Calculated properties

formula & case & theory & remark & result \\
\hline
oxygen vacancy in amorphous Sn–Zn–O (Sn:Zn = 1:1) & averaged over sites & HISS & a learned potential made the glass; leaves out levels buried in the valence band, so may be too shallow; some of its traps are shallow in r2SCAN, and may ionise in a larger cell & filled Kohn-Sham defect level relative to the conduction band minimum, charge 0 -1.83 eV \\
oxygen vacancy in amorphous In–Ti–O (In:Ti = 5:1) & averaged over 4 sites whose O site has 3 In and 1 Ti neighbours & HSE06 & a learned potential made the glass; probably too shallow; leaves out levels buried in the valence band; some of its traps are shallow in r2SCAN, and may ionise in a larger cell & filled Kohn-Sham defect level relative to the conduction band minimum, charge 0 -1.04 eV \\
interstitial H in amorphous In2O3 (in cells of 150 atoms) & averaged over sites & r2SCAN & a learned potential made the glass; not checked against measurements; leaves out levels buried in the valence band, so may be too shallow; some of its traps are shallow in r2SCAN, and may ionise in a larger cell & ε$_{KS}$ − ε$_{CBM}$ for the occupied defect state, charge -1, hydroxyl with two trapped electrons beside it 0.04 eV \\
oxygen vacancy in amorphous indium–tin–zinc oxide (In:Sn:Zn atomic ratio 3:1:2) & averaged over sites & HSE06 & a learned potential made the glass; probably too shallow; leaves out levels buried in the valence band, so may be too shallow; some of its traps are shallow in r2SCAN, and may ionise in a larger cell & filled Kohn-Sham defect level relative to the conduction band minimum, charge 0 -0.88 eV \\